Task: estimate the HSE06 hybrid DFT result for a neutral vacant Ga site (Va$_{Ga}$) (site 1 of 6) in InGa$_6$AlSb$_8$ [No. 1] (32-atom cell).
Answer: calculated widest gap near the Fermi level 0.238 eV and calculated gap between filled and empty levels 0.000 eV

Task: estimate the PET-OMAD-S (machine-learned potential) result for Zr$_2$TiSi$_2$ [No. 127].
Answer: elastic Debye temperature 459.9 K

Task: estimate the DFT (PBEsol) result for B11 TiAu.
Answer: density of states within about 0.4 eV of the Fermi level 0.590 states/eV per atom

Task: estimate the vdW-DF3-opt2 result for a (001)-oriented Sc$_3$Se surface [No. 63] (4.2 Å film).
Answer: work function 3.36 eV

Q: What does DFT (PBEsol) give for Sn at the Al position (Sn$_{Al}$) (11-fold site) in Pt$_2$Al$_3$ [No. 164] (1 in 27)?
A: The density of states within about 0.4 eV of the Fermi level is 0.183 states/eV per atom.

Q: What does SevenNet-l3i5 (machine-learned potential) give for the (0001) surface of Pt2Te [P63/mmc] (8.7 Å film)?
A: The surface energy is 1.84 J/m².

Task: estimate the rev-vdW-DF2 result for ScBiTe3 [R3m].
Answer: mean electron mass 1.13 electron masses

Task: estimate the r2SCAN+rVV10 result for a neutral Mo vacancy (site 3 of 3) in WMo3S3Te5 [Pm] (24-atom cell).
Answer: mean outward shift of the defect site's first shell of neighbours 0.091 Å and largest shift of a host atom 0.554 Å

Task: estimate the CAM-B3LYP result for Te substituting for Cu (site 2 of 2) in BaCu3O4 [Cmmm] (1 in 12) (remark: doubtful).
Answer: calculated widest gap near the Fermi level 1.751 eV, calculated gap between filled and empty levels 0.000 eV, net spin moment of the cell 3 μB and largest spin moment on one atom 0.664 μB

Q: What does r2SCAN meta-GGA give for SnSiGe$_4$C$_2$ [No. 6] (remark: doubtful)?
A: The density of states within about 0.4 eV of the Fermi level is 0.256 states/eV per atom.

Q: What does DFT (PBEsol) give for a (11-20)-oriented Hf$_2$GaC surface [No. 166] (4.9 Å film)?
A: The calculated band gap is 0.00 eV.

Q: What does PET-OMat-S (machine-learned potential) give for a neutral vacant Fe site (Va$_{Fe}$) (next to 1 Co and 5 Fe) in Nb$_3$Fe$_7$CoAl [No. 156] (36-atom cell, from the pure elements) (remark: not the ground state)?
A: The defect formation energy is 1.86 eV.

Q: What does DFT (PBEsol) give for a (100)-oriented TiVW surface [No. 129] (7.7 Å film)?
A: The surface energy is 2.68 J/m².

Q: What does HSE06 hybrid DFT give for a neutral vacant Sc site (Va$_{Sc}$) in YScCu [No. 107] (27-atom cell, from the pure elements) (remark: doubtful: it includes the strain energy of another functional's geometry)?
A: The defect formation energy is 1.60 eV.

Q: What does DFT-LDA give for the (11-20) surface of 2H-YCuO2 [P63/mmc] (7.0 Å film)?
A: The calculated smallest direct gap is 2.051 eV.

Q: What does HSE12s give for a (100)-oriented Ti$_2$TaNi$_2$Al$_5$ surface [No. 127] (8.6 Å film)?
A: The calculated band gap is 0.00 eV.

Task: estimate the r2SCAN meta-GGA result for AlScCu2Se4 [Fmm2].
Answer: mean electron mass 1.00 electron masses

Q: What does DFT-LDA give for the (001) surface of HfCoSi [Pnma] (10.5 Å film)?
A: The density of states within about 0.2 eV of the Fermi level is 0.868 states/eV per atom.

Q: What does DFT-LDA give for Hf at the Ta position (Hf$_{Ta}$) in TaWCr$_2$ [No. 123] (25% Hf)?
A: The density of states within about 0.4 eV of the Fermi level is 0.747 states/eV per atom.

Q: What does r2SCAN meta-GGA give for a (100)-oriented Sr$_2$Pd$_2$Ag surface [No. 127] (14.8 Å film)?
A: The mean distance to the nearest neighbour is 2.857 Å, the distance between the film's outermost nuclei is 14.29 Å and the shortest distance between two atoms is 2.666 Å.

Q: What does HSE06 hybrid DFT give for neutral Mn on the Zr site (Mn$_{Zr}$) in MnV$_2$ZrO$_6$ [No. 146] (40-atom cell)?
A: The calculated gap between filled and empty levels is 0.581 eV, the net spin moment of the cell is 1 μB and the largest spin moment on one atom is 4.359 μB.

Q: What does HSE06 hybrid DFT give for Cu$_4$SnSiS$_6$ [No. 8]?
A: The volume is 19.1 Å³ per atom.

Task: estimate the r2SCAN meta-GGA result for Sr$_4$HgSn$_2$ [No. 166].
Answer: lattice constant a 5.682 Å and lattice constant c 27.80 Å

Q: What does AM05 give for BaSrSn4O6 [Amm2] (remark: doubtful: it includes the strain energy of another functional's geometry)?
A: The energy of mixing from BaSn2O3 and SrSn2O3 in the Cmcm structure is -0.738 meV/atom.

Task: estimate the HSE06 hybrid DFT result for a neutral Zn interstitial in Y2NiZn7 [P-4m2] (30-atom cell).
Answer: density of states within about 0.4 eV of the Fermi level 0.431 states/eV per atom

Q: What does HSE12s+SOC give for ZrW$_2$O$_8$ [No. 164]?
A: The calculated smallest direct gap is 5.047 eV.
Experimentally, ZrW2O8 (P213) has a band gap of 4.0 eV (powder).

Task: estimate the r2SCAN+SOC result for a (10-10)-oriented LuIrSn surface [No. 189] (6.4 Å film).
Answer: density of states within about 0.2 eV of the Fermi level 0.799 states/eV per atom

Task: estimate the r2SCAN meta-GGA result for a neutral vacant Si site (Va$_{Si}$) (site 4 of 6) in GeSi$_6$C [No. 25] (32-atom cell, from the pure elements).
Answer: defect formation energy 2.69 eV

Q: What does HISS give for a (100)-oriented PtNi$_3$Al$_4$ surface [No. 139] (8.2 Å film)?
A: The density of states within about 0.2 eV of the Fermi level is 0.287 states/eV per atom.

Task: estimate the PET-OMat-S (machine-learned potential) result for a (001)-oriented YNiGeSi surface [No. 63] (4.0 Å film).
Answer: surface energy 1.27 J/m²

Q: What does r2SCAN meta-GGA give for a (100)-oriented CaAg$_2$Ge$_2$ surface [No. 139] (8.6 Å film) (remark: doubtful)?
A: The density of states within about 0.2 eV of the Fermi level is 0.409 states/eV per atom.

Q: What does vdW-DF-cx give for Se at the Br position (Se$_{Br}$) (site 2 of 5) in CsHf$_2$Br$_9$ [No. 13] (1 in 36)?
A: The net spin moment of the cell is 1 μB and the largest spin moment on one atom is 0.817 μB.